DFT results

Crystal; Space group; System; Theory; Remark; Result
Mg2Hf2AsP3; Pm, no. 6; pressure: 1.5 GPa; r2SCAN; -; density of electronic states g(E) within roughly 0.2 eV on either side of the Fermi level 0.133 states/eV per atom
Ni5Ag; P4/mmm, no. 123; in the unit cell of Pd5Ag; PBEsol; doubtful: a control may not isolate what it is meant to, or may not be quite as described; magnetic moment 0.56 μ_B/atom
MgTaRu2; Fm-3m, no. 225; -; WC; -; "density of electronic states g(E) within roughly 0.2 eV on either side of the Fermi level 0.750 states/eV per atom; mean Fermi speed 4.100 10⁵ m/s"
LaAu2Zn2; I4/mmm; +0.5% uniaxial strain along [001]; HSE06; without LO-TO splitting; top zone-centre optical mode 157 1/cm